DFT results

Compound & Symmetry & Method & Result \\
\hline
ordered CuIn0.75Al0.25Se2 & P1 & r²SCAN & phonon free energy at 50 K 26 meV per atom; phonon free energy at 100 K 21 meV per atom; phonon free energy at 200 K -2 meV per atom; phonon free energy at 298 K -37 meV per atom; phonon free energy at 600 K -185 meV per atom; phonon free energy at 1000 K -442 meV per atom \\
orthorhombic perovskite terbium cobaltite & - & r²SCAN+U & highest polar LO phonon frequency 691 cm^-1 \\